Crystal, Symmetry, System, Functional, Result
cubic InPd, Pm3̄m, "Ca dopant on an In site (Ca_In), 1 out of 16", AM05, density of states within about 0.4 eV of the Fermi level 0.365 states/eV per atom
hexagonal Bi₃Sr₅, P6₃/mcm, "K dopant on a Sr site (K_Sr) (14-fold site), 1 out of 20", DFT-PBEsol, lattice constant a 9.700 Å; lattice constant c 7.339 Å; mean distance from the doped site to its 14 nearest neighbours 3.783 Å; change in volume per atom 0.409 %